| crystal | space group | case | method | result |
|---|---|---|---|---|
| Ag2NiSn | P4/nmm | +1% biaxial strain in the (110) plane | vdW-DF2 | N(E) within ~0.2 eV of E_F 0.461 states/eV per atom |
| In2Ga2SSe3 | - | ultrathin sheet, +2.4% biaxial strain in its plane | PET-OMat-S (machine-learned potential) | E_strain 8.538 meV per atom; average in-plane stress (tensile positive) 1.630 N/m |
| VWS4 | Cm | - | PBE+D3(BJ) | ⟨d⟩ from the V site to its 6 NNs 2.353 Å |
| Ca2BiNbO6 | Amm2 | on the lattice of Pb2BiNbO6 | HSE06@PBE | calculated electronic band gap 2.5 eV |